First-principles data

Calculations on a rutile TiO2/SnO2 (110) superlattice (2:2 cation layers per repeat, no external stress) with LDA (remark: not checked against measurements) yield an energy relative to 0.5 rutile TiO2 + 0.5 rutile SnO2 of 107.7 meV per formula unit.